DFT results

TiPdSi2 in Pmn21, orthorhombic, (010) surface, thickness t = 11.4 Å; PBE+rVV10L; density of states N(E) averaged over approximately EF ± 0.2 eV 0.582 states/eV per atom
HfZrO4 in P21/m, (010) surface, 7.1 Å film; HSE06; calculated VBM–CBM gap 5.21 eV
HfGeO4 in Cmmm, orthorhombic, (100) surface, thickness t = 6.5 Å; HSE06@PBE; calculated Eg^dir 3.428 eV
Na3PSe4 in P-421c, (100) surface, 11.1 Å film; PBEsol; ionization potential 5.42 eV
HfSeTe in P3m1, trigonal, isolated sheet, layer number N = 1; rev-vdW-DF2 (remark: doubtful); vacuum work function 5.01 eV
rock-salt YAs in Fm-3m, neutral Y interstitial, 32-atom cell; PBEsol; greatest distance moved by any host atom 0.408 Å
In4Te3 in R-3m, rhombohedral, neutral N_i, cell size N_atoms = 28; r2SCAN; density of states N(E) averaged over approximately EF ± 0.4 eV 0.381 states/eV per atom
Fe3C in R-3c, rhombohedral; PET-OMat-S (machine-learned potential); E_f 0.03 eV per atom; vs expt.: Fe3C (Pnma): formation enthalpy 25.1 kJ/mol (298 K)
TaNbSe8 in P422, tetragonal, (100) surface, thickness t = 6.0 Å; PBE; γ_surf 0.05 J/m²
Ta2W2GeSi7 in Cm, monoclinic, neutral V_Si (site 3 of 7), 36-atom supercell, referenced to the pure elements; PET-OMat-S (machine-learned potential); defect formation energy 2.22 eV
WC-type NbN in P-6m2, C substituting for N, under -0.5% of biaxial strain in the (0001) plane, 12.5% C; LDA (remark: doubtful); density of states N(E) averaged over approximately EF ± 0.4 eV 0.253 states/eV per atom
CdZn3O4 in R3m, rhombohedral; LAK (remark: doubtful: it includes the strain energy of another functional's geometry); E_f -1.64 eV per atom